According to r2SCAN, PdPt<sub>3</sub>GeSi<sub>3</sub> (Pm) (+0.5% biaxial strain in the (010) plane) has a volume of 15.4 Å^3/atom.